Simulation summary

Q: What does r²SCAN give for monoclinic LiScZrCoCu2Al3 (space group Pm, #6)?
A: The average distance d_avg from Sc to the 15 nearest atoms is 3.038 Å and the average distance d_avg from Li to the 15 nearest atoms is 2.998 Å.